1. Ba2CuTeO6 in C2/m: r²SCAN0 theoretical E_gap 4.93 eV